DFT results

[r²SCAN+rVV10] tetragonal Ta₅WMn₄ [P4/mmm, No. 123], 3 GPa: volume per atom = 14.4 A^3/atom
[SevenNet-0 (machine-learned potential)] tetragonal Hf₂ZrGeO₈ [I4̄2m, No. 121]: volume per atom = 11.1 A^3/atom